| Formula | Symmetry | Method | Near-Fermi-level density of states (DOS, window half-width ≈ 0.2 eV) [states/eV per atom] |
|---|---|---|---|
| TaSiCSn | Pmm2 | DFT (LDA) | 0.592 |